* Al$_{3}$LaCaO$_{7}$ (space group P2$_{1}$), (1 0 0)-oriented surface, terminated by Ca over a half-occupied layer of La and 2 O: r2SCAN outward displacement of the outermost Ca atoms relative to the slab centre -0.82 Å
* Al$_{2}$Sr$_{3}$As$_{4}$ (space group C2/c), Si$_{Al}$ defect: r²SCAN+rVV10 with HSE06 band edges number of unpaired electrons in the +1 charge state 0.00, number of unpaired electrons in the 0 charge state 1, number of unpaired electrons in the -1 charge state 0.00
* GaPSeS$_{3}$ (space group P1), Mg$_{Ga}$ defect, under the most favorable growth conditions for the defect: r²SCAN with HSE06 band edges (remark: further charges may be stable) formation energy in the 0 charge state with the Fermi level at the valence band maximum 1.46 eV, formation energy in the -1 charge state with the Fermi level at the valence band maximum 2.20 eV
* Cu2Mg7O9 (space group P-1), (023) surface, ending in Cu2Mg7O9 over Cu2Mg7O9, from the bulk band edges: r2SCAN electron affinity 3.0 eV
* NiCo$_{2}$La$_{6}$ (space group P$\bar{3}$1m): r²SCAN+rVV10 formation energy 0.0 eV atom⁻¹
* AlGaZn$_{3}$Se$_{6}$ (space group R3), V$_{Se}$ defect, position 3a, x/a = 0, y/b = 0, z/c = 0.29: HSE06 (remark: further charges may be stable) (2+/0) charge transition level above the VBM 1.36 eV, (2+/0) charge transition level below the CBM 1.23 eV, (0/2-) charge transition level above the VBM 2.25 eV, (0/2-) charge transition level below the CBM 0.33 eV
* Pd$_{3}$Ta$_{2}$Se$_{8}$ (space group Pbam), N$_{Se}$ defect, Wyckoff site 4g, x = 0.03, y = 0.84, z = 0, growth conditions minimizing the defect's E$_{form}$: r²SCAN with HSE06 band edges E$_{form}$ (E$_{F}$ at midgap) 2.35 eV
* IrNi$_{2}$Se$_{6}$ (space group C2/m): r²SCAN+rVV10 calculated band gap of the monolayer 0.00 eV